formula & symmetry & case & theory & remark & result \\
\hline
monoclinic RbAgAu$_6$S$_4$ & Cm & +1% uniaxial strain along [010] & PBE & doubtful & lattice constant b 4.538 Å \\
GeP & - & sheet & PBE0@PBE & - & electron affinity 3.37 eV \\
monoclinic W$_2$MnAlO$_8$ & Pc & - & PBE+U & - & formation energy -2.40 eV per atom \\
Ga & I-43d & -0.5% biaxial strain in the (111) plane & LAK & - & density of states within about 0.2 eV of the Fermi energy 0.360 states/eV per atom \\